{"formula": "amorphous InGaZnO4 cooled from the melt at 3 K/ps", "case": "Zn atom (neighbours O at 1.94, 2.04 and 2.06 Å; nearest metal Ga at 2.88 Å; 1.97 Å from the defect) at an O vacancy (charge +1; the missing O was bonded to 1 In, 1 Ga and 2 Zn; nearest metals Ga at 1.9 Å, Zn at 2.0 Å, Zn at 2.3 Å, In at 2.5 Å and Zn at 3.0 Å)", "xc": "HSE06 on r²SCAN geometries", "remark": "not checked against measurements; a learned potential made the glass; the isotropic part lacks core polarization; this form is never the stable one in HSE06", "zinc-67 isotropic hyperfine constant [MHz]": 139, "principal value of A(⁶⁷Zn) with the smallest magnitude [MHz]": 131, "zinc-67 principal hyperfine parameter A of intermediate magnitude [MHz]": 133, "⁶⁷Zn hyperfine tensor eigenvalue of greatest magnitude [MHz]": 152}